amorphous InGaZnO4 of low density (5.24 g/cm³), Ga atom (bonded to 4 O; 3.85 Å from the defect) at an O vacancy holding two H (charge +2; as one H on metal and a hydroxyl; the missing O was bonded to 2 Ga and 1 Zn; nearest metals Ga at 1.7 Å, Ga at 1.9 Å, In at 4.0 Å, Ga at 4.0 Å and Zn at 4.2 Å) by HSE06 on r2SCAN geometries (remark: such values missed their lab check; a learned potential made the glass) -> quadrupole coupling C_Q of ⁷¹Ga -8.2 MHz
substrate-free Hf0.5Zr0.5O2 film 8 cation layers thick, cut parallel to the (101) plane of the tetragonal P42/nmc crystal, indexed on a 3.6 × 3.6 × 5.2 Å cell, Hf and Zr in alternate planes, in-plane lattice relaxed, with areas as cut, bare by r2SCAN+rVV10 (remark: not checked against measurements) -> mean cation Bader charge in cation layer 1 (counted from the face with the higher vacuum level) 2.68 e, mean cation Bader charge in cation layer 2 (counted from the face with the higher vacuum level) 2.69 e, mean cation Bader charge in cation layer 3 (counted from the face with the higher vacuum level) 2.68 e, mean cation Bader charge in cation layer 4 (counted from the face with the higher vacuum level) 2.68 e, mean cation Bader charge in cation layer 5 (counted from the face with the higher vacuum level) 2.68 e, mean cation Bader charge in cation layer 6 (counted from the face with the higher vacuum level) 2.68 e
loss of one H atom from adsorbed CNH2 to the Mo(321) surface, leaving CNH* and H* by rev-vdW-DF2 -> N-H distance in the transition state (breaking bond) 1.42 Å, magnitude of the transition state's imaginary frequency (rigid slab) 1319 cm-1, net Bader charge on the adsorbate in the transition state -1.10 e, zero-point correction to the forward barrier -0.24 eV
oxidative reaction of H2O2 with the Si–H bond of Si(GeH3)2(OH)–H (a molecular model of SiGe) in aqueous medium, 1 M etchant, +3 explicit H2O, multi-step oxidation by B3LYP-D4/C-PCM (remark: this method missed its lab check) -> Gibbs energy rise at 25 °C (between the two points that set ωB97M-V's barrier) 109.2 kJ/mol
reaction Ni(EtCp)2* → Ni(cyclo[C(CHCH3)CHCHCHCH])(EtCp)* + H* on Ni/Si-terminated NiSi(111) by r2SCAN+rVV10//rev-vdW-DF2 (remark: this method puts whole depositions too far uphill) -> reaction energy (each species adsorbed separately) -1.93 eV
otherwise Cl-terminated Si(001)-2×1, band of the Si-Cl stretch of Cl bonded to Si (one mode per cell) at the reacting site after the step AsCl3(g) → AsCl2* + Cl* (at the two atoms of one dimer (bare Si and bare Si)), A_cell = 2.4 nm² by r2SCAN+rVV10 (remark: the product may have lower forms) -> harmonic wavenumber 547 cm-1
amorphous TiO2 with 4.1 OH/nm², reaction O-H* + Hf(NMe2)4 → O-Hf(NMe2)3* + HNMe2 (Hf(NMe2)4 = tetrakis(dimethylamido)hafnium) at a full inhibitor layer of acetic acid (bound by AcOH + OH* → C2H3O2* + H2O; 4.1 per nm²), less one molecule per cell,, slab cell with a surface area of 1.46 nm² by HSE06-D3(BJ)//r2SCAN+rVV10 (remark: not checked against measurements; one patch of a glass that a learned potential made) -> reaction energy (from the separated reactants to the adsorbed products) -2.58 eV, reaction energy (from the separated reactants to the separated products) -1.93 eV
gas-phase reaction SeH(OtBu) → SeH(OH) + Me2C=CH2 by r2SCAN-D4//PBE0-D3(BJ) (remark: not checked against measurements) -> activation enthalpy at 298 K (one step) 186.0 kJ/mol
Te(SiH3)2 → Te(SiH3) + SiH3 (gas phase) by PBE0-D3(BJ)//ωB97X-D3(BJ) (remark: not checked against measurements) -> bond dissociation energy at 0 K 2.67 eV
amorphous oxide with a metal composition of In:Ga:Zn = 10:1:1, O atom (bonded to 4 In; 3.12 Å from the defect) at an O vacancy holding two H (charge +2; as one H on metal and a hydroxyl; the missing O was bonded to 4 In; nearest metals In at 2.1 Å, In at 2.2 Å, In at 2.3 Å, In at 2.3 Å and In at 3.4 Å) by LAK on r2SCAN geometries (remark: such values missed their lab check; a learned potential made the glass) -> quadrupole coupling C_Q of ¹⁷O -1.71 MHz
orthorhombic GeSe, Zr replacing Ge, Δμi = 0 for all elements, relative to the elemental phases by r2SCAN+rVV10 with HSE06 band edges (remark: not checked against measurements) -> formation energy with Fermi level in mid gap -1.52 eV, most stable charge with Fermi level in mid gap 1 e
hydroxylated m-HfO2(-111) slab with 2.3 singly coordinated and 2.3 bridge-bonded OH groups per nm² of surface, C atom (in C4H11HfN2; bonded to 3 H and N; one of 3 alike) of the adsorbed product of the step O-Hf(NMe2)3* → O-Hf(NMe2)(NMeCH2)* + HNMe2 (earlier: Hf(NMe2)4 binds at O-H and loses NMe2 as HNMe2), θ = 0.76 nm⁻² by HSE06 ΔSCF on r2SCAN+rVV10 geometries (remark: not checked against measurements; the product may have lower forms) -> core-level C 1s binding-energy shift (relative to C bonded to 3 H and N in gaseous Hf(NMe2)4) -0.40 eV
amorphous Si2N2O, reaction Si-O + HBr → Si-Br + H-O of one molecule with one Si-O bond, lowest found in a search over such bonds by r2SCAN on r2SCAN+rVV10 geometries (remark: the same calculation in r2SCAN+rVV10 missed its lab check on reaction energies; a learned potential made the glass; the attacked bond doesn't fully break) -> reaction energy (from the free gas and the empty glass, negative if favourable) 0.27 eV
SiCl_ad on the Si-terminated (112) facet of tetragonal MoSi2 in the presence of 7.3 preadsorbed silicon atoms per nm², lateral cell area: 1.24 nm² by optB88-vdW//rev-vdW-DF2 (remark: the same calculation in rev-vdW-DF2 missed its lab check on clean surfaces; the surface itself rearranges; the layer rearranges into a lower form than its reference; the search may have missed a lower arrangement of the layer) -> formation energy (against SiH4(g), HCl(g) and H2(g)) -1.03 eV, change in adsorption energy from the clean surface (positive if weaker) -0.05 eV
bixbyite In2O3 (Ia-3), C on O's site next to a vacancy of O, charge +1, spin 1/2, about C1 symmetry, nucleus: In with 4 O at 2.06 to 2.30 Å and 1 C at 2.12 Å, 2.12 Å from the atom with the most spin by HSE06 (remark: this charge is never the stable one; the isotropic part lacks core polarization) -> isotropic ¹¹⁵In hyperfine coupling a -285 MHz, axial ¹¹⁵In hyperfine coupling b (A∥ = a + 2b) 4.39 MHz
[Pb(OH)3]- in aqueous media, distorted trigonal pyramidal, singlet by ωB97M-V/SMD//B3LYP-D4 with no outer waters -> HOMO energy -8.656 eV, LUMO energy (may be a diffuse state) 1.036 eV, continuum solvation energy -356.3 kJ/mol, dipole moment (about the center of mass) 13.28 D
HfSiO4/Si(001) interface, Si atom (bonded to 4 O at 1.60 to 1.63 Å; 7.6 Å into the amorphous HfSiO4 from the interface) in a stack by r2SCAN ΔSCF on HSE06 geometries (remark: atoms' shifts narrowly missed their lab check; one small model of the interface; the frozen core made Si's shifts 12% too large in test molecules; includes this model's interface dipole) -> core-level Si 2p binding-energy shift (relative to the mean line inside the Si) 3.27 eV
amorphous SiO2 with 4.1 OH/nm², reaction O-H* + GeH4 → O-GeH3* + H2, 10 Pa gas pressure, 1.45 nm² cell by transition-state theory on HSE06-D3(BJ)//r2SCAN+rVV10 (remark: not checked against measurements; one patch of a glass that a learned potential made; the slab has a lower form) -> log10 of the rate constant of desorption of the gaseous product in s⁻¹ (250 °C) 12.8
the reaction RuO(chd)* → Ru(chd)* + O* on Ru(10-15), chd: 1,3-cyclohexadiene by rev-vdW-DF2 (remark: this method missed its lab check) -> activation barrier from the adsorbed reactant 0.66 eV
Ru(EtCp)2 adsorbed on hydroxylated monoclinic ZrO2(-111), with 4.5 bridging OH per nm², coverage 0.75 per nm², intact by rev-vdW-DF2//r2SCAN+rVV10 (remark: not checked against measurements) -> adsorption energy (negative if bound) -0.84 eV
(0001) face of bare cobalt, ordered monolayer of the thiol C11H24S (R-SH → RS* + ½ H2, R = undecyl), 5.44 molecules per square nanometre, with 2 in the computational cell by optB88-vdW on rev-vdW-DF2 geometries (remark: not checked against measurements) -> reaction energy per molecule (from the uncoated surface and the gas, negative if favourable) -2.91 eV
BAs (#216), undissociated screw dislocation, Burgers vector 1/2⟨110⟩, line along ⟨110⟩, core structure: glide set, reconstructed with a double period, dipole array with cores 17 Å apart by r2SCAN (remark: not checked against measurements) -> shortest B-As bond (at the core) 1.99 Å, longest B-As bond (at the core) 2.26 Å, As-As bond length (at the core) 2.76 Å, B-B bond length (at the core) 1.85 Å
4H-SiC (P63mc) with Al on 6.25% of the C sites (3.0×10²¹ cm⁻³), periodic array of neutral dopants, site beside 4 Si (hexagonal), at the undoped r2SCAN lattice, site symmetry 3m, no spin-orbit coupling by HSE06 on r2SCAN geometries (remark: not checked against measurements; another form is close in energy, and other methods may prefer it) -> band velocity relative to the undoped band's (corrected for the array's band folding, valence band, at the level that one hole per dopant would reach) 0.76, spectral weight kept by the unfolded band (valence band, at the level that one hole per dopant would reach) 64 %, share of the band on Al (valence band, at the level that one hole per dopant would reach) 0.2 %, share of the band on the replaced atom before doping (valence band, at the level that one hole per dopant would reach) 4.6 %
additional O atom in a-Ta4N, mean over cells, at the highest saddle of the easiest endless path by r2SCAN (remark: a learned potential made the glass) -> distance from O to the nearest host atom 2.01 Å, coordination number of O 4